Calculated properties

rev-vdW-DF2 run on Ta(NH2)I4(ads) on nitrogen-terminated ε-TaN(10-11) (remark: some starts fell apart, so it may be short-lived) finished: closest Ta(ads)–N(surf) contact = 2.03 Å, nearest-neighbour distance from adsorbate Ta to surface Ta = 2.80 Å, closest I(ads)–Ta(surf) contact = 2.81 Å, closest N(ads)–Ta(surf) contact = 2.31 Å, r_max(Ta–I), adsorbate-internal bonds = 3.24 Å, length of the Ta–N bond in the adsorbed state = 2.23 Å